Simulation summary

crystal, system, functional, remark, "initial-state part of the F 1s BE shift, referenced to F bonded to Cl in gaseous ClF3, mean over 2 such atoms [eV]"
"InGaZnO4 (amorphous, 6.9 surface OH per nm²)", "F atom (in a molecule with no bond to the surface; bonded to Cl; accepting an H bond from O; one of 2 alike) of intact adsorbed ClF3, coverage 0.86 per nm²", r2SCAN ΔSCF on r2SCAN+rVV10 geometries, "not checked against measurements; one small patch, and a learned potential made the glass; the surface is metastable, as it has a lower form; at best metastable, as a reacted form is lower", -0.87